When a single O adatom on Cu(110) is calculated with r2SCAN+rVV10, the minimum adatom–Cu distance at the TS of the lowest-barrier hop is 1.91 Å, the elevation above the unadsorbed surface's outermost atom at the activated state of the easiest hop is 0.59 Å, the Bader charge in the transition state (TS) of the easiest hop is -1.05 e and the size of the adatom's Hirshfeld spin moment at the activated state of the easiest hop is 0.00 μ_B.